Simulation summary

Task: estimate the HSE06 ΔSCF on r2SCAN+rVV10 geometries result for a C atom (in C5H9O2; bonded to 2 C and O) of reacted acetylacetone (enol) (turned into C5H9O2 (with H from the slab, on Si)) on Si(100)-(2×1):H with H–Si–Si–H dimers (surface coverage 0.85 nm⁻²) (remark: other products may be lower).
Answer: C 1s binding energy (referenced to the vacuum level of the adsorbate-free surface, calibrated to one measured line) 290.71 eV

Q: What does RPBE ΔSCF on r2SCAN+rVV10 geometries give for a C atom (in C3H7O; bonded to H, O and 2 C) of reacted acetone (turned into C3H7O (with H from the slab, on Ru)) on Ru(0001) surface with a monolayer of hydrogen adsorbed at fcc hollow sites (surface coverage 0.99 nm⁻²) (remark: other products may be lower)?
A: The C 1s XPS peak position on a Fermi-referenced binding-energy scale calibrated with one measured line is 286.10 eV.

Q: What does r2SCAN ΔSCF on r2SCAN+rVV10 geometries give for a C atom (bonded to 2 H, C and In; one of 2 alike) of gaseous (bis(trimethylsilyl)amido)diethylindium (InEt2(hmds)) (isolated-molecule calculation) (remark: its lab check passed, but lacked some of these elements)?
A: The vacuum-referenced C 1s core-level binding energy calibrated against one experimental peak is 289.45 eV, the carbon 1s core-electron binding energy shift (ΔCEBE) from C bonded to 4 H in gaseous CH4 is -1.39 eV, the ΔBE_initial(C 1s) vs. C bonded to 4 H in CH4(g) is 0.42 eV and the final-state relaxation contribution to the C 1s chemical shift from carbon bonded to 4 hydrogen atoms in the free CH4 molecule is -1.81 eV.

Q: What does HSE06 ΔSCF on r2SCAN+rVV10 geometries give for a C atom (bonded to H, 2 C and Mg; one of 4 alike) of intact adsorbed MgCp2 on bare (10-10) face of AlN (surface coverage 1.08 nm⁻²) (remark: its lab check passed, but had no case like this; partly dissociated, with a bond stretched by over 18%)?
A: The C 1s binding energy (referenced to the vacuum level of the adsorbate-free surface, calibrated to one measured line) is 289.89 eV.

Q: What does PBEsol ΔSCF on r2SCAN+rVV10 geometries give for a C atom (in C3H5O2; bonded to 2 O and C) of reacted EtCOOH (split into C3H5O2 (on Si) and H (on O)) on dehydrated a-SiO2 surface carrying free OH groups (1.4 per nm²) alongside strained, exposed Si atoms (surface coverage 0.69 nm⁻²) (remark: its lab check passed, but had no case like this; one small patch, and a learned potential made the glass; the surface is metastable, as it has a lower form; other products may be lower; less sure, as electrons probably drifted into a level that the hole pulls down)?
A: The C 1s binding energy (referenced to the vacuum level of the adsorbate-free surface, calibrated to one measured line) is 294.81 eV.

Q: What does PBEsol ΔSCF on r2SCAN+rVV10 geometries give for a C atom (in C5H7O2; bonded to 3 H and C; one of 2 alike) of reacted acetylacetone (enol) (split into C5H7O2 (on Zr) and H (on O)) on bare (-111) surface of monoclinic ZrO2 (surface coverage 0.75 nm⁻²) (remark: its lab check passed, but had no case like this; other products may be lower)?
A: The C 1s binding energy (referenced to the vacuum level of the adsorbate-free surface, calibrated to one measured line) is 290.10 eV.

Q: What does r2SCAN ΔSCF on r2SCAN+rVV10 geometries give for a C atom (bonded to 2 F, and to 2 Ru of the surface) of intact adsorbed CF2 on bare (110) face of RuAl (surface coverage 1.00 nm⁻²) (remark: its lab check passed, but had no case like this; at best metastable, as a reacted form is lower)?
A: The C 1s XPS peak position on a Fermi-referenced binding-energy scale calibrated with one measured line is 286.73 eV.

Q: What does r2SCAN ΔSCF on r2SCAN+rVV10 geometries give for a C atom (bonded to 3 H and C) of intact adsorbed RuCpEt(CO)2 on bare Mo(110) (coverage 0.89 per nm²) (remark: its lab check passed, but had no case like this)?
A: The C 1s XPS peak position on a Fermi-referenced binding-energy scale calibrated with one measured line is 284.62 eV.

Q: What does RPBE ΔSCF on r2SCAN+rVV10 geometries give for a C atom (bonded to 3 H and C, and to Ti of the surface) of intact adsorbed AlEt3 on bare C54-TiSi2(001) (coverage 0.64 per nm²) (remark: its lab check passed, but had no case like this; the thin slab distorts; the surface is metastable, as it has a lower form)?
A: The C 1s XPS peak position on a Fermi-referenced binding-energy scale calibrated with one measured line is 284.89 eV.

Q: What does r2SCAN ΔSCF on r2SCAN+rVV10 geometries give for a C atom (bonded to 2 H, C and Ru; one of 2 alike) of intact adsorbed tricarbonyl(2,3-dimethylbutadiene)ruthenium on hydroxylated monoclinic HfO2(-111), with 2.3 terminal OH and 2.3 bridging OH per nm² (coverage 0.76 per nm²) (remark: its lab check passed, but had no case like this)?
A: The C 1s binding energy (referenced to the vacuum level of the adsorbate-free surface, calibrated to one measured line) is 289.81 eV.

Task: estimate the PBEsol ΔSCF on r2SCAN+rVV10 geometries result for a C atom (in C2H6Ga; bonded to 3 H and Ga; one of 2 alike) of reacted GaMe3 (split into C2H6Ga (on Al) and CH3 (on Al)) on clean Al(111) surface (surface coverage 0.91 nm⁻²) (remark: its lab check passed, but had no case like this; other products may be lower).
Answer: C 1s XPS peak position on a Fermi-referenced binding-energy scale calibrated with one measured line 283.53 eV

Q: What does r2SCAN ΔSCF on r2SCAN+rVV10 geometries give for a C atom (bonded to 3 H and O; one of 4 alike) of gaseous tetramethoxygermane (Ge(OMe)4) (isolated-molecule calculation)?
A: The vacuum-referenced C 1s core-level binding energy calibrated against one experimental peak is 292.17 eV, the carbon 1s core-electron binding energy shift (ΔCEBE) from C bonded to 4 H in gaseous CH4 is 1.33 eV, the ΔBE_initial(C 1s) vs. C bonded to 4 H in CH4(g) is 1.80 eV and the final-state relaxation contribution to the C 1s chemical shift from carbon bonded to 4 hydrogen atoms in the free CH4 molecule is -0.47 eV.

Task: estimate the PBEsol ΔSCF on r2SCAN+rVV10 geometries result for a C atom (bonded to 3 H and C) of intact adsorbed EtOH on bare α-Al2O3(0001) (coverage 0.73 per nm²).
Answer: C 1s binding energy (referenced to the vacuum level of the adsorbate-free surface, calibrated to one measured line) 290.49 eV

Q: What does PBEsol ΔSCF on r2SCAN+rVV10 geometries give for a C atom (in C3H9HfO3; bonded to 3 H and O; one of 3 alike) of the adsorbed product of the step N-H* + Hf(OMe)4 → N-Hf(OMe)3* + MeOH on β-Si3N4(0001) (6.0 NH2/nm², 6.0 NH/nm²) (surface coverage 0.67 nm⁻²) (remark: its lab check passed, but had no case like this; the product may have lower forms)?
A: The C 1s binding energy (referenced to the vacuum level of the adsorbate-free surface, calibrated to one measured line) is 289.96 eV.

Task: estimate the RPBE ΔSCF on r2SCAN+rVV10 geometries result for a C atom (in C5O5W; bonded to O and W, and to Cu of the surface; one of 2 alike) of reacted W(CO)6 (split into C5O5W (on Cu) and CO (on Cu)) on bare Cu(111) (coverage 1.14 per nm²) (remark: its lab check passed, but had no case like this; other products may be lower).
Answer: C 1s XPS peak position on a Fermi-referenced binding-energy scale calibrated with one measured line 285.83 eV

Task: estimate the RPBE ΔSCF on r2SCAN+rVV10 geometries result for a C atom (bonded to 3 H and O) of intact adsorbed MeOH on clean NiSi(010) (Pnma setting, b the shortest axis) (surface coverage 0.89 nm⁻²) (remark: its lab check passed, but had no case like this; the thin slab distorts; the surface is metastable, as it has a lower form).
Answer: C 1s XPS peak position on a Fermi-referenced binding-energy scale calibrated with one measured line 286.94 eV

Task: estimate the HSE06 ΔSCF on r2SCAN+rVV10 geometries result for a C atom (bonded to 2 H, C and As; one of 3 alike) of gaseous triethylarsine (AsEt3) (isolated-molecule calculation) (remark: its lab check passed, but lacked some of these elements).
Answer: vacuum-referenced C 1s core-level binding energy calibrated against one experimental peak 289.98 eV and carbon 1s core-electron binding energy shift (ΔCEBE) from C bonded to 4 H in gaseous CH4 -0.87 eV

Task: estimate the r2SCAN ΔSCF on r2SCAN+rVV10 geometries result for a C atom (bonded to H, N and 2 C; one of 2 alike) of gaseous diisopropylamine (HNiPr2) (isolated-molecule calculation).
Answer: vacuum-referenced C 1s core-level binding energy calibrated against one experimental peak 291.16 eV, carbon 1s core-electron binding energy shift (ΔCEBE) from C bonded to 4 H in gaseous CH4 0.32 eV, ΔBE_initial(C 1s) vs. C bonded to 4 H in CH4(g) 1.29 eV and final-state relaxation contribution to the C 1s chemical shift from carbon bonded to 4 hydrogen atoms in the free CH4 molecule -0.97 eV

Task: estimate the r2SCAN ΔSCF on r2SCAN+rVV10 geometries result for a C atom (bonded to 3 C and Hf; one of 2 alike) of gaseous methoxo(methyl)bis(methylcyclopentadienyl)hafnium (Hf(MeCp)2Me(OMe)) (isolated-molecule calculation) (remark: its lab check passed, but lacked some of these elements).
Answer: vacuum-referenced C 1s core-level binding energy calibrated against one experimental peak 289.98 eV, carbon 1s core-electron binding energy shift (ΔCEBE) from C bonded to 4 H in gaseous CH4 -0.86 eV, ΔBE_initial(C 1s) vs. C bonded to 4 H in CH4(g) 0.90 eV and final-state relaxation contribution to the C 1s chemical shift from carbon bonded to 4 hydrogen atoms in the free CH4 molecule -1.76 eV

Task: estimate the RPBE ΔSCF on r2SCAN+rVV10 geometries result for a C atom (bonded to H and 2 C, and to Ni of the surface) of intact adsorbed MgCp2 on bare (110) face of NiAl (surface coverage 1.08 nm⁻²) (remark: its lab check passed, but had no case like this; partly dissociated, with a bond stretched by over 18%).
Answer: C 1s XPS peak position on a Fermi-referenced binding-energy scale calibrated with one measured line 284.04 eV

Q: What does r2SCAN ΔSCF on r2SCAN+rVV10 geometries give for a C atom (bonded to H and 2 C, and to Zn of the surface) of intact adsorbed MgCp2 on bare a-InGaZnO4 (surface coverage 0.86 nm⁻²) (remark: its lab check passed, but had no case like this; one small patch, and a learned potential made the glass; partly dissociated, with a bond stretched by over 18%; at best metastable, as a reacted form is lower)?
A: The C 1s binding energy (referenced to the vacuum level of the adsorbate-free surface, calibrated to one measured line) is 289.87 eV.

Q: What does RPBE ΔSCF on r2SCAN+rVV10 geometries give for a C atom (in C2H5; bonded to 3 H and C, and to W of the surface; one of 2 alike) of reacted AlEt3 (split into C2H5Al (on W) and 2 × C2H5 (on W)) on clean W(110) surface (surface coverage 0.88 nm⁻²) (remark: its lab check passed, but had no case like this; other products may be lower)?
A: The C 1s XPS peak position on a Fermi-referenced binding-energy scale calibrated with one measured line is 285.32 eV.

Q: What does r2SCAN ΔSCF on r2SCAN+rVV10 geometries give for a C atom (in C2H3O; bonded to 3 H and C) of reacted acetic acid (split into C2H3O (on Ir and O) and OH (on Ir)) on Ir(111)-(2×2) with 0.25 ML of O in fcc sites (surface coverage 0.98 nm⁻²) (remark: other products may be lower)?
A: The C 1s XPS peak position on a Fermi-referenced binding-energy scale calibrated with one measured line is 284.60 eV.

Q: What does HSE06 ΔSCF on r2SCAN+rVV10 geometries give for a C atom (in C4H12N2Ti; bonded to 3 H and N; one of 4 alike) of the adsorbed product of the step O-H* + O-Ti(NMe2)3* → (O)2Ti(NMe2)2* + HNMe2 (earlier: Ti(NMe2)4 binds at O-H and loses NMe2 as HNMe2) on hydroxyl-covered anatase TiO2(001) with a terminal OH density of 4.7 × 10¹⁴ cm⁻² (surface coverage 0.78 nm⁻²) (remark: its lab check passed, but had no case like this; the real surface's full reconstruction is left out; the product may have lower forms)?
A: The C 1s binding energy (referenced to the vacuum level of the adsorbate-free surface, calibrated to one measured line) is 291.03 eV.

Q: What does RPBE ΔSCF on r2SCAN+rVV10 geometries give for a C atom (bonded to 3 H and C; C-C 1.51 Å) of gaseous N,N'-dimethyl-2,4-pentanediimine (enamine) (Hnacnac) (isolated molecule)?
A: The vacuum-referenced C 1s core-level binding energy calibrated against one experimental peak is 290.17 eV and the carbon 1s core-electron binding energy shift (ΔCEBE) from C bonded to 4 H in gaseous CH4 is -0.67 eV.

Task: estimate the r2SCAN ΔSCF on r2SCAN+rVV10 geometries result for a C atom (bonded to H, 2 C and Ti; one of 5 alike) of gaseous (cyclopentadienyl)trimethoxotitanium (TiCp(OMe)3) (isolated-molecule calculation).
Answer: vacuum-referenced C 1s core-level binding energy calibrated against one experimental peak 290.24 eV, carbon 1s core-electron binding energy shift (ΔCEBE) from C bonded to 4 H in gaseous CH4 -0.60 eV, ΔBE_initial(C 1s) vs. C bonded to 4 H in CH4(g) 0.99 eV and final-state relaxation contribution to the C 1s chemical shift from carbon bonded to 4 hydrogen atoms in the free CH4 molecule -1.59 eV

Q: What does RPBE ΔSCF on r2SCAN+rVV10 geometries give for a C atom (bonded to 3 H and N; one of 4 alike) of intact adsorbed SiMe2(NMe2)2 on clean Rh(111) surface (surface coverage 1.01 nm⁻²) (remark: its lab check passed, but had no case like this)?
A: The C 1s XPS peak position on a Fermi-referenced binding-energy scale calibrated with one measured line is 285.63 eV.

Task: estimate the RPBE ΔSCF on r2SCAN+rVV10 geometries result for a C atom (bonded to H and 2 C; one of 3 alike) of intact adsorbed pyridine on bare CoSi2(111), ending in a Si-Co-Si trilayer (coverage 0.91 per nm²) (remark: its lab check passed, but had no case like this).
Answer: C 1s XPS peak position on a Fermi-referenced binding-energy scale calibrated with one measured line 284.92 eV